- clean Co(0001) surface, S atom (bonded to 3 O and C) of intact adsorbed MeSO3H, adsorbed at an areal density of 1.19/nm²: PBEsol ΔSCF on r²SCAN+rVV10 geometries (remark: its lab check passed, but had no case like this; at best metastable, as a reacted form is lower) binding energy of the S 2p3/2 photoemission line (zero at the Fermi level, calibrated using one measured line) 168.10 eV